| crystal | symmetry | case | functional | remark | result |
|---|---|---|---|---|---|
| LiNbO3-type ZnTiO3 | R3c, #161 | point defect C_Zn, substituted fraction x = 1/8 | DFT-r2SCAN | - | unit-cell edge length a 5.062 Å; c-axis lattice parameter 13.86 Å; mean dopant–neighbour distance over the 6 closest atoms 2.100 Å; per-atom volume change ΔV/V_0 -0.424 % |
| Mg3PtAl3Ge2 | P-62m, #189 | - | DFT-r2SCAN | - | unit-cell edge length a 6.735 Å; c-axis lattice parameter 4.013 Å; density 5.207 g cm⁻³; average nearest-neighbour interatomic distance 2.631 Å; minimum nearest-neighbour distance 2.587 Å |
| V2WSi2 | P4/mbm | - | DFT-r2SCAN | - | unit-cell edge length a 6.443 Å; c-axis lattice parameter 3.220 Å; density 8.496 g cm⁻³; average nearest-neighbour interatomic distance 2.432 Å; minimum nearest-neighbour distance 2.370 Å |
| Ta8Pt | Fmmm, #69 | point defect Ti_Ta (next to 8 Ta), substituted fraction x = 1/32 | DFT-r2SCAN | - | unit-cell edge length a 4.663 Å; b 9.901 Å; c-axis lattice parameter 13.69 Å; mean dopant–neighbour distance over the 8 closest atoms 2.836 Å; per-atom volume change ΔV/V_0 -0.148 % |
| chalcopyrite CuAlTe2 | - | point defect Hf_Al, doped with 25% hafnium | DFT-HSE06 | - | unit-cell edge length a 6.089 Å; c-axis lattice parameter 12.30 Å; mean dopant–neighbour distance over the 4 closest atoms 2.778 Å; per-atom volume change ΔV/V_0 3.026 % |
| LaCrP2O8 | P-3, #147 | point defect Sn_P, substituted fraction x = 1/6 | DFT-r2SCAN | - | unit-cell edge length a 4.936 Å; c-axis lattice parameter 6.932 Å; mean dopant–neighbour distance over the 4 closest atoms 1.933 Å; per-atom volume change ΔV/V_0 2.457 % |
| AlVO4 | C2/m | - | DFT-r2SCAN | - | unit-cell edge length a 11.68 Å; b 3.606 Å; c-axis lattice parameter 6.350 Å |
| Mg4In3 | P6_3/m, #176 | point defect Cu_Mg (next to 9 In and 3 Mg), substituted fraction x = 1/16 | DFT-r2SCAN | - | unit-cell edge length a 8.276 Å; c-axis lattice parameter 5.313 Å; mean dopant–neighbour distance over the 12 closest atoms 3.116 Å; per-atom volume change ΔV/V_0 -2.031 % |
| CdI2-type HfS2 | - | point defect Mn_Hf, substituted fraction x = 1/9 | r²SCAN+rVV10 | - | unit-cell edge length a 3.601 Å; c-axis lattice parameter 5.890 Å; mean dopant–neighbour distance over the 6 closest atoms 2.399 Å; per-atom volume change ΔV/V_0 -1.483 % |
| Pt3Al | I4/mcm | Li substituting for Al, 1 in 8 | DFT-r2SCAN | doubtful: the cell's symmetry or starting geometry may have kept it from a lower structure | unit-cell edge length a 5.492 Å; c-axis lattice parameter 7.777 Å; mean dopant–neighbour distance over the 12 closest atoms 2.758 Å; per-atom volume change ΔV/V_0 -0.628 % |
| Sc5Hf3N8 | R-3m, #166 | point defect B_N (next to 3 Hf and 3 Sc), substituted fraction x = 1/16 | DFT-r2SCAN | - | unit-cell edge length a 6.406 Å; c-axis lattice parameter 15.69 Å; mean dopant–neighbour distance over the 6 closest atoms 2.274 Å; per-atom volume change ΔV/V_0 1.619 % |
| RbCl2 | I4/mmm, #139 | point defect S_Cl (6-fold site), substituted fraction x = 1/20 | DFT-r2SCAN | - | unit-cell edge length a 4.526 Å; c-axis lattice parameter 20.79 Å; ⟨d_NN⟩ at the dopant site 2.089 Å; per-atom volume change ΔV/V_0 0.556 % |